Q: What does TASK give for interstitial H near the interface of amorphous HfO2 on monolayer WS2 (0.4 Å into the monolayer WS2 from interface 2, bonded to 1 O at charge +1, bonded to 1 Hf at charge -1) (remark: one site in one model; a metastable level in HSE06; the same calculation in HSE06 missed its lab check)?
A: The transition level above valence band of monolayer WS2 (0/-1) is 1.45 eV.